r2SCAN on HSE06 geometries gives Os on Al's site in α-Al2O3 (R-3c) (charge +1, spin 1, about C1 symmetry, nucleus: O with 3 Al at 1.85 to 2.00 Å and 1 Os at 1.99 Å, 1.99 Å from the atom with the most spin) (remark: not fully relaxed) an atomic spin population (Voronoi partitioning) of 0.066 electrons.
r2SCAN+rVV10 predicts that a free-standing (001) film of 8 cation layers cut from polar orthorhombic (Pca21) ZrO2 (polar axis c, in-plane lattice relaxed, with areas as cut, bare, faces named by its polarization as cut) (remark: not checked against measurements; the film left that phase as it relaxed, and what it became depends on the search) has an energy gained by relaxing the in-plane lattice of 34.8 meV per cation.
LAK ΔSCF on r2SCAN geometries gives an In atom (neighbours O at 2.07, 2.12, 2.15, 2.22, 2.26 and 2.52 Å; nearest metal Zn at 3.12 Å) in a-InGaZnO (In:Ga:Zn = 1:1:2) (defect-free, quenched sample 8) (remark: not checked against measurements; a learned potential made the glass) an In 3d chemical shift in binding energy, referenced to the average of all In sites in the defect-free film of -0.05 eV.
r2SCAN with HSE06 band edges predicts that Mn in an interstitial position in ordered Ga₀.₁₂₅Al₀.₈₇₅N (Cm, No. 8) (an ordered alloy) (remark: a lower state may be missing; less sure for a partly filled d or f shell; an unsure finite-size correction; the host's gap may be too narrow) has a (4+/3+) level relative to the valence band maximum of 0.48 eV, a (4+/3+) level's depth below the conduction band minimum of 4.75 eV, a (3+/2+) level relative to the valence band maximum of 0.90 eV and a (3+/2+) level's depth below the conduction band minimum of 4.33 eV.
harmonic transition-state theory on optB88-vdW//rev-vdW-DF2 gives the reaction Rh(CH2CHCH2)(CO)2* → Rh(CH2CHCH)(CO)2* + H* on Si-terminated MnP-type RhSi(011) (axes b < a < c) precovered with 7.6 I per nm² (1.58 nm² cell) (remark: the same calculation in rev-vdW-DF2 missed its lab check on clean surfaces' barriers; the layer rearranges into a higher form than its reference, and a lower one may exist; only an estimate, as no saddle converged; may be too fast, as any rise to the separated fragments isn't counted) a base-10 logarithm of the reaction probability per incident gas molecule at 300 °C, if not blocked by the layer of -27.7.
HSE06-D3(BJ)//r2SCAN+rVV10 with a CCSD(T) cluster correction predicts that the etch step (*O)3SiF + HF(g) + H2O(g) → (*O)2SiF2 + *OH + H2O(g) (HF breaking the Si-O back bond, with H2O as the proton's relay) on α-cristobalite SiO₂(101) surface with 4.9 NH₂ groups per nm² (1.63 nm² cell) (remark: not checked against measurements; a proton is already shared or passed in the adsorbed state; other bonds change too; the surface is metastable, as it has a lower form) has an energy of co-adsorption of both molecules prior to reaction (exothermic negative) of -1.07 eV.
ωB97M-V//ωB97X-D3(BJ) predicts that the gas-phase ion-pair formation e⁻ + Pt(C2Me2)(CO)2 → Pt(CO)2⁻ + MeC≡CMe⁺ + e⁻ (C2Me2: 2-butyne) (remark: not checked against measurements) has a thermochemical reaction threshold ΔE(0 K) of 9.63 eV.
ωB97X-D3(BJ) gives gas-phase ligand exchange between MoCl₅ and Al(N(CH₃)₂)3 to form Mo(N(CH₃)₂)Cl₄ and Al(N(CH₃)₂)2Cl a ΔSr(T = 298 K, P = 1 bar) of 28.3 J/(mol K) and a ΔZPE_rxn of 0.6 kJ mol⁻¹.
HSE06 predicts that an O vacancy with added H near the interface of SiO₂ on relaxed Si₀.₅Ge₀.₅(001) (0.0 Å into the amorphous SiO2 from interface 1) (remark: one site in one model; not checked against measurements) has a final-minus-initial energy of the passivation reaction, exchanging atoms with molecular H₂, at EF = Ev + Eg/2 of Si₀.₅Ge₀.₅ of 0.96 eV.
HSE06 predicts that C on Si's site near the interface of SiO2 on Si0.75Ge0.25(001) strained to Si (3.5 Å into the Si0.75Ge0.25 from interface 1) (remark: one site in one model; shallow levels aren't counted) has a stable charge from the valence band maximum to the conduction band minimum of Si₀.₇₅Ge₀.₂₅ of 0.00 e.
rev-vdW-DF2//r2SCAN+rVV10 predicts that the reaction Zn(C2H5)2(g) → ZnC2H5* + C2H5* (dissociative adsorption) at the two atoms of one dimer (bare As and bare As) on clean GaAs(001)-β2(2×4) (the dimer is a top one, 2.55 nm² cell) (remark: not checked against measurements) has a binding energy before reaction (negative if bound) of -0.54 eV and an energy of reaction, from isolated reactants to product of -0.99 eV.
HSE06 ΔSCF on r2SCAN geometries gives an In atom (neighbours O at 2.05, 2.10, 2.15, 2.17, 2.18 and 2.47 Å; nearest metal Ga at 3.20 Å; 3.32 Å from the defect) at interstitial H (charge +1; as a hydroxyl; nearest metals Ga at 2.4 Å, In at 2.6 Å, Ga at 2.7 Å, Ga at 2.7 Å and In at 3.2 Å) in amorphous In-Ga-Zn oxide (In:Ga:Zn = 3:2:1) (remark: not checked against measurements; a learned potential made the glass; without the cell's charged background, about 0.2 eV higher per unit of positive charge) an In 3d chemical shift in binding energy, referenced to the average of all In sites in the defect-free film of -0.27 eV.
DD-r2SCAN + one-dimensional multiphonon theory with HSE06 coupling predicts that Si substituting for Y in bixbyite yttrium(III) oxide (on the Y site with 6 O neighbours at a mean 2.28 Å, net spin 0 μB at charge -1 and 1 μB at charge -2, in a metastable form at charge -1) (remark: it has rearranged away from the named sites; other routes probably dominate; such values missed their lab check badly, and real capture can be far faster) has a σn (direct multiphonon, 300 K, q = -1) of 7.3e-19 cm².
HSE06 gives Cd substituting for In in bixbyite indium sesquioxide (Ia3̄, No. 206) (charge +1, spin 1, on the In site with 6 O at a mean 2.19 Å, about C2 symmetry, nucleus: In with 6 O at 2.13 to 2.19 Å, 2.19 Å from the atom with the most spin, mean of 2 alike) (remark: a lower, rearranged state exists; the isotropic part lacks core polarization) an A_iso(¹¹⁵In) of -71.7 MHz and an anisotropic ¹¹⁵In hyperfine interaction constant b (A∥ = a + 2b) of -1.39 MHz.
HISS gives the Y–H complex (Y(Zr)–Hᵢ) in ordered Hf₀.₅Zr₀.₅O₂ (Pc, No. 7) (net spin 1 μB at charge +1 and 0 μB at charge 0, in a metastable form at charge 0) (remark: the same atoms are lower as another defect; the host also self-traps holes; such values missed their lab check) a vertical photoionization energy for hole emission from charge state +1 of 2.44 eV.
HSE06 ΔSCF on r2SCAN+rVV10 geometries predicts that an N atom (bonded to H and 2 C, and to Al of the surface; donating 2 H bonds to F) of intact adsorbed HNMe2 on partially F-terminated AlN(0001) (three F to every four top Al atoms) (coverage 1.00 per nm²) (remark: not checked against measurements; the slab has an unscreened polarization field; a bond of the surface opens) has a N 1s core-electron binding-energy shift relative to N with H and 2 C neighbours in gas-phase HNMe2 of 1.38 eV.
r2SCAN+rVV10 gives Mg_6/h-BN monolayer (unreacted with the surface) (remark: this method missed its lab check; a larger cell may hold a lower, longer shape) an E(heaped or upright) − E(flat-lying) of -0.44 eV.
ωB97M-V//ωB97X-D3(BJ) gives NbF₅ + PH₃ → Nb(PH₂)F₄ + HF (gas-phase protonolysis) a ratio of the Eckart tunneling-corrected to the uncorrected rate constant for the highest TS at 100 °C of 1.3, a ratio of the Eckart tunneling-corrected to the uncorrected rate constant for the highest TS at 200 °C of 1.2, a ratio of the Eckart tunneling-corrected to the uncorrected rate constant for the highest TS at 300 °C of 1.1 and a ratio of the Eckart tunneling-corrected to the uncorrected rate constant for the highest TS at 400 °C of 1.1.
DD-r2SCAN gives Mg on Hf's site next to Ti on Hf's site in monoclinic HfO2 (P21/c) (net spin 1 μB at charge -1 and 0 μB at charge -2) (remark: one charge is never the lowest (negative U); from an extrapolated curve; such values missed their lab check) a Franck–Condon energy EFC in final charge state -1, from the ground-state geometry of initial charge state -2 of 1.33 eV and a SHR in charge state -1, from the geometry of charge state -2 of 39.
rev-vdW-DF2 gives solid Hg(S2CNMe2)2 (molecular crystal, space group C2/c, 2 formula units per primitive cell) a density of 2.517 g/cm³ and a cell edge length parallel to the unique axis of 7.447 angstrom.
r2SCAN ΔSCF on r2SCAN+rVV10 geometries gives a surface Co atom (bonded to H and 9 Co, and to C of the adsorbate; level with the adsorbate-free surface's top heavy atom) beside the adsorbed product of the step NMe2* → MeN=CH2* + H* (earlier: NMe2 is adsorbed alone) on uncovered (0001) face of cobalt (coverage 1.19 per nm²) (remark: its lab check passed, but had no case like this; its calibration, in a metal, may not carry over; the product may have lower forms; about the mean of a spin-split line) a Co 2p3/2 core-level binding energy (CLBE, Fermi-level reference, aligned to one measured peak) of 778.34 eV.
CCSD(T)//ωB97X-D3(BJ) gives the appearance of H⁺ from gaseous CHF₂CF₂CHF₂ under electron impact (co-products: CHF₂CF₂CF₂ + 2 e⁻) (parent molecule: 1,1,2,2,3,3-hexafluoropropane) a thermochemical reaction threshold ΔE(0 K) of 17.99 eV.
LC-ωPBE-D3(BJ)/SMD//B3LYP-D4 predicts that Si–Si bond scission by HF₂⁻ in water for the silicon model cluster Si(SiH₃)F₂–SiH₃ (2 further explicit waters, etchant at 1 mol/L, associative path) (remark: this method missed its lab check; the change with temperature is unreliable) has a common logarithm of the transition-state theory (TST) rate per bond per second in 1 molar etchant at 80 °C of 0.0.
PBEsol gives the band of the antisymmetric Ge-H stretch of GeH3 bonded to Si (4 modes per cell) at the reacting site after the step Ge2H6(g) → GeH3* + GeH3* (at an adatom and the nearest rest atom (bare Si and bare Si)) on clean Si(111)-2×2 with adatoms (1.5 nm² cell) (remark: the product may have lower forms) a bond length averaged over the stretching bonds of 1.537 angstrom.